Calculated properties

At the PBE0-D3(BJ) level, gaseous Pt(thd)2 (thd: 2,2,6,6-tetramethyl-3,5-heptanedionato) shows a dipole moment of 0.01 D, a HOMO energy of -5.87 eV, a calculated HOMO-LUMO gap of 4.60 eV, a zero-point energy of 1489.5 kJ/mol, a standard entropy at 298 K of 799 J/(mol K) and a harmonic wavenumber of the strongest infrared band of 1569 cm-1.
At the PBE0-D3(BJ) level, gaseous PbI4 shows a dipole moment of 0.00 D, a HOMO energy of -7.99 eV, a calculated HOMO-LUMO gap of 3.35 eV, a zero-point energy of 5.4 kJ/mol, a standard entropy at 298 K of 435 J/(mol K) and a harmonic wavenumber of the strongest infrared band of 180 cm-1.
At the PBE0-D3(BJ) level, gaseous Ir(CO)3 shows a dipole moment of 0.43 D, a HOMO energy of -6.28 eV, a calculated HOMO-LUMO gap of 2.72 eV, a zero-point energy of 63.7 kJ/mol, a standard entropy at 298 K of 375 J/(mol K) and a harmonic wavenumber of the strongest infrared band of 2099 cm-1.
At the PBE0-D3(BJ) level, gaseous RuHF4 shows a dipole moment of 0.52 D, a HOMO energy of -9.84 eV, a calculated HOMO-LUMO gap of 4.15 eV, a zero-point energy of 43.4 kJ/mol, a standard entropy at 298 K of 338 J/(mol K) and a harmonic wavenumber of the strongest infrared band of 730 cm-1.
At the ωB97M-V without VV10//ωB97X-D3(BJ) level, gaseous InH3(SMe2) (name: (dimethyl sulfide)trihydridoindium) shows a dipole moment of 4.21 D.
According to scalar-relativistic r2SCAN, an isolated neutral Li–Ag atom pair (lowest electronic state located, positive if the negative end points away from Ag) has a dipole moment (1.4 Å apart) of -3.37 D, a dipole moment (1.5 Å apart) of -3.43 D, a dipole moment (1.6 Å apart) of -3.52 D, a dipole moment (1.8 Å apart) of -3.80 D and a dipole moment (2 Å apart) of -4.13 D.
According to ωB97M-V without VV10//ωB97X-D3(BJ), gaseous SiCl(NMe2)2 (name: chlorobis(dimethylamido)silicon) has a dipole moment of 2.49 D.
According to scalar-relativistic r2SCAN, an isolated pair of neutral Ga and Se atoms (lowest electronic state found, positive if the Se end is positive) has a dipole moment (0.25 Å apart) of 3.72 D, a dipole moment (0.3 Å apart) of 2.19 D, a dipole moment (0.35 Å apart) of 1.98 D, a dipole moment (0.4 Å apart) of 1.66 D, a dipole moment (0.45 Å apart) of 2.26 D and a dipole moment (0.5 Å apart) of 1.20 D.
At the PBE0-D3(BJ) level, gaseous TaF5(CO) shows a dipole moment of 1.95 D, a HOMO energy of -11.61 eV, a calculated HOMO-LUMO gap of 9.05 eV, a zero-point energy of 48.6 kJ/mol, a standard entropy at 298 K of 409 J/(mol K) and a harmonic wavenumber of the strongest infrared band of 657 cm-1.
At the scalar-relativistic r2SCAN level, an isolated neutral P–Nb atom pair (lowest electronic state located, positive if the negative end points away from Nb) shows a dipole moment (0.5 Å apart) of 4.28 D, a dipole moment (0.6 Å apart) of 4.75 D, a dipole moment (0.7 Å apart) of 3.76 D, a dipole moment (0.8 Å apart) of 2.48 D, a dipole moment (0.9 Å apart) of 1.81 D and a dipole moment (1 Å apart) of 1.19 D.
At the rev-vdW-DF2 level, gaseous Ti(C8H11)2Cl2 (C8H11 has SMILES Cc1c[c-](C)cc1C) (from the crystal with space group C2/c, 2 formula units per primitive cell) shows a dipole moment of 4.64 D, a mean Ti-Cl bond length of 2.333 Å and a mean Ti-C bond length of 2.427 Å.
According to ωB97M-V without VV10//ωB97X-D3(BJ), gaseous MoEtCl4 (name: tetrachloro(ethyl)molybdenum) has a dipole moment of 3.38 D.
According to scalar-relativistic r2SCAN, an isolated neutral Be–O atom pair (lowest electronic state located, positive if the negative end points away from O) has a dipole moment (1.2 Å apart) of -6.15 D.
According to scalar-relativistic r2SCAN, an isolated pair of neutral La and Pt atoms (lowest electronic state found, positive if the Pt end is positive) has a dipole moment (1.5 Å apart) of -7.12 D, a dipole moment (1.6 Å apart) of -1.92 D, a dipole moment (1.8 Å apart) of -1.71 D, a dipole moment (2 Å apart) of -2.00 D and a dipole moment (2.2 Å apart) of -2.74 D.
At the scalar-relativistic r2SCAN level, an isolated neutral La–W atom pair (lowest electronic state located, positive if the negative end points away from W) shows a dipole moment (0.4 Å apart) of -1.74 D, a dipole moment (0.45 Å apart) of -3.16 D, a dipole moment (0.5 Å apart) of -3.73 D, a dipole moment (0.6 Å apart) of -1.45 D, a dipole moment (0.7 Å apart) of -4.88 D and a dipole moment (0.8 Å apart) of -4.87 D.
At the rev-vdW-DF2 level, gaseous Ga2(C5H8N3)2(Me)4 (C5H8N3 has SMILES C1CN2CC[N-]C2=N1) (from the crystal with space group P-1, 2 formula units per primitive cell, hypothetical packing copied from the Al analogue, an ordered model of a disordered crystal) shows a dipole moment of 4.13 D, a mean Ga-N bond length of 2.000 Å and a mean Ga-C bond length of 1.983 Å.